Simulation summary

[HSE06-D3//r²SCAN+rVV10] Ti(OiPr)4 adsorbed on β-Si3N4(0001) with 6.0 NH2 and 6.0 NH per nm², 0.67 intact molecules per nm² (remark: not checked against measurements): electronic adsorption energy ΔE_ads, exothermic negative = -1.13 eV
[r²SCAN+rVV10] P21/c HfO2 with 3.12% of the cations replaced by Sr, charge-balanced by O vacancies at 1.56% site concentration, lattice-matched to the polar phase's (001) plane under 0% biaxial strain, own minimum-energy orientation, cation disorder from a single Hf31SrO63 SQS: Q_Bader(Sr), mean = 1.59 e, Q_Bader(Hf), mean = 2.72 e, Q_Bader(O), mean = -1.36 e
[scalar-relativistic r²SCAN] pair of neutral Cr and Ni atoms in vacuum, spin-polarized (unrestricted), lowest state found: ⟨S²⟩ value at R = 0.6 Å = 6.03, ⟨S²⟩ value at R = 0.7 Å = 6.03, ⟨S²⟩ value at R = 0.8 Å = 6.04, ⟨S²⟩ value at R = 0.9 Å = 6.03, ⟨S²⟩ value at R = 1 Å = 2.14, ⟨S²⟩ value at R = 1.1 Å = 2.07
[r2SCAN] N on O's site in amorphous In-Zn oxide (In:Zn = 2:1), charge +1, as N bonded to an O, with O bonded to In at 2.10 Å, In at 2.40 Å, and N bonded to Zn at 1.91 Å, In at 2.21 Å, In at 2.22 Å (remark: a learned potential made the glass): d_O-N = 1.516 Å, highest harmonic frequency from a partial Hessian of the defect atoms only = 783 cm⁻¹, q_Bader of that O = -0.86 e, q_Bader of that N = -0.85 e
[transition-state theory on r²SCAN+rVV10] Mo(110) (clean surface), reaction Ru(EtCp)2 → Ru(EtCp)* + EtCp* (Ru(EtCp)2 = bis(ethylcyclopentadienyl)ruthenium) at a full inhibitor layer of acetylacetone (enol) (bound by Hacac → C5H7O2* + ½ H2; 3.3 per nm²), surface cell area 1.54 nm², p = 10 Pa (remark: not checked against measurements; a surface atom is drawn up, over an unknown barrier; from a constrained structure, not a true saddle; with estimated vibrations): log10 of the first-order pre-exponential factor for reaction of the adsorbed species in s⁻¹ at 250 °C = 12.9, log10 of the surface reaction rate constant relative to the adsorbed state, k in s⁻¹, T = 250 °C = -49.8
[ωB97M-V/SMD//B3LYP-D4] intermediate in the aqueous oxidation of the Ge-Si bond of Ge(OH)2F-SiH3 (a cluster model of SiGe) by peracetic acid, 3 further explicit waters, etchant at 1 mol/L, multistep oxidation; at this point: adduct: WBI of the Ge–Si bond to the leaving group = 0.90, IAO atomic charge at the Ge centre = 1.33 e, q_IAO(leaving Si) = 0.42 e
[r2SCAN] amorphous InGaZnO4 (cooled at 270 K/ps), O atom (bonded to 2 In and 2 Zn; 3.73 Å from the defect) at an O vacancy holding one H (charge -1; as H on metal; the missing O was bonded to 1 In, 1 Ga and 2 Zn; nearest metals Zn at 1.8 Å, In at 2.0 Å, Ga at 2.2 Å, Zn at 2.3 Å and In at 3.4 Å) (remark: such values missed their lab check; a learned potential made the glass; it may ionize in a larger cell; metals trap two of the electrons, and in HSE06 such forms are almost never as stable as charge +1; includes a lasting rearrangement of the glass; the sign means little, as η is near 1): oxygen-17 quadrupolar coupling C_Q = 2.71 MHz, asymmetry parameter of the nuclear quadrupole interaction = 0.92
[r²SCAN+rVV10//rev-vdW-DF2] cyclo[C(C(C)(CH2))CHCC(C)CHCH](ads) on Ru(10-11) (remark: the same calculation in rev-vdW-DF2 missed its lab check): formation energy relative to CH4(g) and H2(g) = 10.36 eV
[r²SCAN+rVV10] α-PbO2-type TiO2 supercell of 8 formula units with 1 Ti replaced by In and another 1 by Ta, most favorable arrangement found, C2 symmetry, no external stress (remark: not checked against measurements; the α-PbO2-type cell's phonons weren't tested): avg. bond distance for Ti = 1.937 Å, ECN of Ti = 5.4, avg. bond distance for Ta = 1.983 Å, ECN of Ta = 5.7, avg. bond distance for In = 2.131 Å, ECN of In = 5.9
[r²SCAN+rVV10] bare bixbyite In2O3(111), top In atom (originally bonded to 5 O) carrying 3 Cl and 1 PMe3 (the surface has 3 H on its O atoms), 1.78 nm² cell (remark: a state may be metastable): Bader charge on In = 1.59 e, overall QTAIM (Bader) charge of the ligands = -1.55 e, outward shift of the In atom = 2.61 Å, shortest In–surface bond length = 2.13 Å, number of surface bonds retained by the In atom = 1
[r²SCAN + a Boltzmann size-effect model] D022 niobium trialuminide, single-crystalline D0_22 phase, (100) top surface, I ∥ [010], specularity parameter p = 0 at all surfaces (remark: not checked against measurements; its bulk resistivity comes from a calculation that missed its lab check): film resistivity ρ at t = 5 nm, T = 295 K = 110 μΩ-cm, film resistivity ρ at t = 10 nm, T = 295 K = 72.3 μΩ-cm, film resistivity ρ at t = 20 nm, T = 295 K = 50.2 μΩ-cm
[ωB97M-V/SMD//B3LYP-D4] F⁻ attack on a SiH(SiH3)2-GeH3 cluster representing SiGe with Si–Ge bond rupture in aqueous medium, explicit solvation by 3 further H2O, 1 mol dm⁻³ etchant, by an associative mechanism (remark: this method missed its lab check; no saddle was found, so a constrained structure stands in for it): electronic energy change from the isolated reactants to transition state 2 (Si-Ge bond dissociation) = 41.3 kJ mol⁻¹
[transition-state theory on ωB97M(2)//PBE0-D3(BJ)] gas-phase reaction SiMe3(StBu) → SiMe3(SH) + Me2C=CH2 (remark: not checked against measurements): log10 k∞ (s⁻¹) at 200 °C = -12.5, log10 k∞ (s⁻¹) at 300 °C = -7.8, log10 k∞ (s⁻¹) at 400 °C = -4.5
[HISS] substitutional N at the O site in a-InGaZnO with In:Ga:Zn = 2:2:1, O site, d(O–Ga) = 1.83, 1.87 Å and d(O–In) = 2.19 Å in the pristine structure, EF = E_CBM, chemical potentials from ½N2 and ½O2 (remark: a learned potential made the glass; not checked against measurements, and a related check on crystals missed; a single hole may be bound too weakly; one site in one model): E^f (q = 0) = 5.18 eV
[DD-r²SCAN] 4H-carborundum (P63mc), V_C-V_C complex, C_h–C_k site pair, M(q = +3) = 1 μ_B, M(q = +2) = 0 μ_B (remark: the pair isn't bound at some charges; such values missed their lab check): vertical transition energy for radiative electron capture, initial charge state +3 = 2.23 eV, vertical excitation energy from the VBM to the defect level, initial charge state +3 = 1.28 eV
[HSE06] alpha-quartz GeO2 (P3121), P on Ge's site, in its lowest form at each charge (remark: not checked against measurements): relaxation volume (charge state +1, electron reservoir at the VBM) = -12.6 Å^3, relaxation volume (charge state +1, electron reservoir at the CBM) = -3.6 Å^3, linear strain dependence of the formation energy under in-plane biaxial tension on (001), defect charge +1, Fermi level pinned at the valence band edge = 45 meV/%, rate of change of the formation energy with uniaxial-stress tensile strain along [100], q = +1, Fermi energy at the valence band edge, lowest value over orientations = 3 meV/%, max ∂E_form/∂ε for [100] uniaxial stress, tension positive, maximum taken over orientations, charge state q = +1, εF = VBM = 24 meV/%
[PBEsol on HSE06 geometries] wurtzite ZnO (P63mc), Sn on Zn's site next to a vacancy of Zn, charge +1, spin 1/2, about C1 symmetry, nucleus: Zn with 4 O at 1.94 to 2.00 Å, 2.0 Å from the atom with the most spin: eQV_zz/h (⁶⁷Zn) = 10.3 MHz, net spin within the atom's Voronoi cell = 0.015 electrons
[scalar-relativistic Hartree-Fock] pair of neutral Ca and I atoms in vacuum, lowest-energy state found, with respect to the isolated atoms (remark: not checked against measurements): interaction energy at a separation of 0.6 Å = 1055.7 eV, interaction energy at a separation of 0.7 Å = 634.7 eV, interaction energy at a separation of 0.8 Å = 409.6 eV, interaction energy at a separation of 0.9 Å = 277.4 eV, interaction energy at a separation of 1 Å = 193.4 eV, interaction energy at a separation of 1.1 Å = 135.1 eV
[LAK] cubic ordered Mg0.5Cd0.5Ag (Fm-3m) (remark: not checked against measurements): specific Sharvin conductance, (001) plane = 0.800 ×10¹⁵ S/m², specific Sharvin conductance, (110) plane = 0.786 ×10¹⁵ S/m², specific Sharvin conductance, (111) plane = 0.829 ×10¹⁵ S/m², orientation-averaged ballistic conductance per unit area = 0.804 ×10¹⁵ S/m²
[r2SCAN] rock-salt magnesia, Ti_Mg, most stable geometry for each charge state (remark: the supercell may bias an open shell's anisotropy; not checked against measurements): formation energy sensitivity to equibiaxial tensile strain in the (001) plane for the defect with charge 0, ∂E_form/∂ε = -54 meV/%, strain derivative of the defect formation energy under uniaxial tension along [110], charge state 0 = -26 meV/%
[HSE06] interstitial O2 in amorphous InGaZnO_x (In:Ga:Zn = 1:1:2), site next to a void, relaxing at q = 0 to triplet O2 with no O–metal bonds, Fermi level at the CBM, referenced to gas-phase O2 (remark: a learned potential made the glass; not checked against measurements, and a related check on crystals missed; without dispersion; one site in one model): E^f (q = 0) = 0.52 eV, E^f (q = -1) = -0.46 eV, E^f (q = -2) = -0.64 eV
[ωB97X-D3(BJ)] the gas-phase oxidative addition NbCp(CO)3 + HCl → NbHCpCl(CO)3: Nb Hirshfeld charge (product) = 0.38 e
[rev-vdW-DF2//r²SCAN+rVV10] fluorinated α-phase Al2O3(0001) with 15.3 F per square nanometre, ligand transfer F* + BBr3 → Br* + BFBr2, which hands Br to a top Al atom (originally bonded to 3 O and 3 F), 1.37 nm² supercell (remark: not checked against measurements; a surface atom is also pulled from its site): ΔE from separated reactants to adsorbed products, prior to desorption = 1.52 eV
[HSE06+rVV10 on r²SCAN+rVV10 geometries] one Sn atom on a substrate-free InSe single layer with an isolated Se vacancy in the uppermost Se plane (remark: the same calculation in r2SCAN+rVV10 missed its lab check): depth of the deepest binding site below the free-atom energy (positive if bound) = 3.30 eV, energy at the penetration transition state, referenced to the free atom = -0.38 eV, energy relative to an adatom on the pristine sheet at its deepest site = -1.99 eV, relative energy of the pass-through transition state (zero: adatom on pristine sheet) = 0.93 eV
[r²SCAN + SOC] orthorhombic KGa (Pnma), structure optimized with r2SCAN, axes chosen so that a > c > b: average Fermi velocity = 5.21 ×10⁵ m/s
[r2SCAN] single hydrogen atom at an oxygen vacancy site in amorphous In-Ga-Zn oxide, cation ratio In:Ga:Zn = 1:2:1, charge state 0, H bonded to Ga (1.65 Å) and Zn (1.76 Å), closest O 2.59 Å away from H (remark: a learned potential made the glass): Bader charge of H = -0.42 e
[HSE06] Mg-Hf co-doped wurtzite Al0.67Sc0.33N with 8.33% Mg and 8.33% Hf on the cation sites, no applied stress, one SQS realization with cell contents Al24Sc16Hf4Mg4N48: static k value perpendicular to the c-axis at fixed strain = 9.60, static dielectric constant parallel to c at constant strain, ε∥^S = 15.60
[HSE06] diamond cubic elemental silicon, C_i-Al_Si complex, charge 0, spin 1/2, about C2v symmetry, nucleus: Al with 1 C at 1.88 Å and 2 Si at 2.35 Å, part of the defect, 1.88 Å from the atom with the most spin: e²qQ/h of ²⁷Al = 36.4 MHz, nuclear quadrupole coupling asymmetry η = 0.04, net spin within the atom's Voronoi cell = 0.006 electrons, s-projected spin magnetization within the atom's PAW sphere = -0.004 electrons, net p-electron spin within the atom's projector augmented-wave sphere = -0.006 electrons, d contribution to the site's PAW-sphere spin magnetisation = 0.011 electrons
[HSE06] O interstitial near the amorphous HfO2/amorphous In3GaZn2O8 interface, 0.4 Å into the amorphous In3GaZn2O8 from interface 1, bonded to 1 Hf + 1 O + 2 Zn at charge 0, bonded to 2 In + 2 Zn at charge -2 (remark: one site in one model): net spin polarization N↑ − N↓ in charge state -1 = 1 μ_B, d(O–Zn), shortest bond of the O atom, q = -1 = 1.942 Å, net atomic charge on the O atom from IAO population analysis, charge state -1 = -1.07 e, max. Hirshfeld spin per atom (O, q = -1) = 0.71 μ_B
[r2SCAN] amorphous In-Ga mixed oxide with a molar In-to-Ga ratio of 3:1, In atom (bonded to 5 O; to 6 O without the defect; 3.92 Å from the defect) at interstitial H (charge -1; as a hydroxyl; nearest metals In at 2.6 Å, In at 2.6 Å, In at 2.7 Å, Ga at 2.8 Å and Ga at 2.9 Å) (remark: not checked against measurements; a learned potential made the glass; it may ionize in a larger cell; metals trap two of the electrons, and in HSE06 such forms are almost never as stable as charge +1; without the cell's charged background, about 0.2 eV higher per unit of positive charge; with the core hole its sign may differ): In 1s binding energy shift in the initial-state approximation, relative to the In mean in the pristine film = 0.12 eV, initial-state In 1s core-level binding energy shift relative to the same atom in the defect-free structure = -0.01 eV
[r2SCAN] amorphous In-Ga-Zn-O (In:Ga:Zn = 1:1:4), Ga atom (bonded to 4 O; 2.31 Å from the defect) at an O vacancy (charge +2; the missing O was bonded to 1 Ga and 3 Zn; nearest metals Zn at 1.8 Å, Zn at 2.3 Å, Zn at 2.3 Å, Ga at 2.3 Å and Ga at 3.2 Å) (remark: such values missed their lab check; a learned potential made the glass; includes a lasting rearrangement of the glass): nuclear quadrupole coupling constant C_Q of ⁷¹Ga = 26.7 MHz, asymmetry parameter of the nuclear quadrupole interaction = 0.59
[scalar-relativistic r²SCAN] pair of neutral Mg and Bi atoms in vacuum, spin-polarized (unrestricted), lowest state found: twice the total spin projection (2S_z) at 1.2 Å = 1, twice the total spin projection (2S_z) at 1.3 Å = 1, twice the total spin projection (2S_z) at 1.4 Å = 1, twice the total spin projection (2S_z) at 1.5 Å = 1, twice the total spin projection (2S_z) at 1.6 Å = 1, twice the total spin projection (2S_z) at 1.8 Å = 1